DFT results

Compound  Space group  Case  Functional  Remark  Result
MnFe3  Pm-3m  neutral C interstitial, 32-atom cell  PBEsol  -  DOS near E<sub>F</sub> (about ±0.4 eV) 1.456 states/eV per atom; maximum local spin moment 0.003 μB; spin polarization ratio near the Fermi energy -0.03 %
CrMoSr<sub>2</sub>O<sub>6</sub>  P4/mmm, tetragonal  -  PBE  not the ground state  DOS near E<sub>F</sub> (about ±0.4 eV) 0.298 states/eV per atom; spin polarization ratio near the Fermi energy 26.93 %; maximum local spin moment 2.138 μB
C54-titanium disilicide  -  -  r2SCAN  -  DOS near E<sub>F</sub> (about ±0.4 eV) 0.333 states/eV per atom
Ti<sub>7</sub>WN<sub>8</sub>  P-3m1, trigonal  O<sub>i</sub><sup>×</sup> defect, 32-atom host supercell  r2SCAN  -  DOS near E<sub>F</sub> (about ±0.4 eV) 0.424 states/eV per atom